{"compound": "reaction Rh(C2H4)2(Cp)* → Rh(C2H4)2* + (Cp)* on Rh(111) precovered with 5.1 O per nm²", "system": "1.57 nm² cell", "method": "r2SCAN+rVV10//rev-vdW-DF2", "remark": "the same calculation in rev-vdW-DF2 missed its lab check on clean surfaces' barriers; the energy of spin polarization is rev-vdW-DF2's; only an estimate, as no saddle converged; the slab's lower magnetic state isn't used", "forward barrier E_a,fwd, referenced to the adsorbed reactant [eV]": 0.89}
{"compound": "Ni₃Si (trinickel silicide)", "space_group": "Pm3̄m, No. 221", "system": "Mn dopant on a Si site (Mn_Si)", "method": "optB86b-vdW on r2SCAN geometries", "remark": "not checked against measurements", "Mn impurity formation energy, referenced to bulk Mn and bulk Si [eV]": 1.83}
{"compound": "zircon-type ZrSiO₄", "system": "H at an interstitial site (Hᵢ), charge +1, C1 symmetry, local vibrational mode: the 3rd highest of 4, a bend or wag of H across its bond to O, in a phonon gap", "method": "DFT (r2SCAN)", "fraction of the mode's kinetic energy localized on the defect's H atom": 0.67, "squared amplitude of the normalised mass-weighted eigenvector on one O atom at a distance of 1.00 Å from the defect H": 0.11, "squared amplitude of the normalized mass-weighted eigenvector on an O atom close to the defect": 0.03, "vibration angle of the defect's H atom with respect to the c-axis [°]": 31}
{"compound": "the aqueous cleavage of the Ge-O bond of Ge(GeH3)3-OH (a cluster model of germanium) by HF2⁻", "system": "3 further explicit waters, etchant at 1 mol/L, associative path", "method": "PBE0-D3(BJ)/SMD//B3LYP-D4", "remark": "this method missed its lab check", "largest free energy barrier at 25 °C measured from the reactants or any preceding minimum [kJ mol⁻¹]": 49.7, "log10 of the Eyring rate constant per bond (s⁻¹) at 25 °C and 1 M etchant": 4.1}
{"compound": "surface reaction MoBr₄_ads → MoBr₃_ads + Br_ads on Mo(110) with 3.6 × 10¹⁴ cm⁻² of preadsorbed C₂H₅", "system": "1.12 nm² cell", "method": "rev-vdW-DF2", "remark": "the saddle has no imaginary mode on a rigid slab; an earlier saddle may be higher; further bonds break past the saddle", "d_TS(Mo-Br), breaking bond [Å]": 3.42, "transition-state net Bader charge of the adsorbate [e]": -1.58, "ZPE correction to E_a,fwd [eV]": -0.01}
{"compound": "AlMo₃", "space_group": "Pm3̄n, No. 223", "system": "vacancy-mediated migration of Sn, on Mo's site, paired with a vacancy of Mo", "method": "DFT (r2SCAN)", "remark": "not checked against measurements", "E_b(solute–vacancy), with E_b > 0 for attraction [eV]": 1.62}
{"compound": "an O vacancy with added H near the interface of amorphous SiO2 on amorphous InGaZnO4", "system": "1.5 Å into the amorphous SiO2 from interface 2", "method": "HISS", "remark": "one site in one model; includes a wider rearrangement of the stack; an unsure charge correction; the passivant doesn't stay bonded at the defect; not checked against measurements", "E_b(H) at E_F = E_V of a-InGaZnO₄ (vs. free H atom, E_b > 0 means bound) [eV]": 6.24, "detachment energy of hydrogen as a free atom when the Fermi level lies at midgap of amorphous InGaZnO₄ [eV]": 4.47, "binding energy of H relative to a free H atom (positive if bound), Fermi level at the CBM of amorphous InGaZnO₄ [eV]": 2.69}
{"compound": "a-In–Ga–Zn–O with cation ratio In:Ga:Zn = 1:3:6", "system": "Ga atom (neighbours O at 1.80, 1.82, 1.85 and 1.90 Å; nearest metal Zn at 3.13 Å; 6.89 Å from the defect) at an O vacancy holding one H (charge 0; as H on metal; the missing O was bonded to 4 Zn; nearest metals Zn at 1.8 Å, Zn at 2.2 Å, Zn at 2.8 Å, Zn at 2.9 Å and In at 3.4 Å)", "method": "HSE06 on r2SCAN geometries", "remark": "not checked against measurements; a learned potential made the glass; it may ionize in a larger cell; this method's Ga and In couplings were 30 to 70% too small in two measured radicals; the isotropic part lacks core polarization; this form is never the stable one in HSE06", "⁶⁹Ga Fermi-contact hyperfine constant [MHz]": 126, "smallest-magnitude ⁶⁹Ga A-tensor principal value [MHz]": 121, "⁶⁹Ga hyperfine coupling A_yy (intermediate-magnitude principal value) [MHz]": 121, "principal value of A(⁶⁹Ga) with the largest magnitude [MHz]": 136}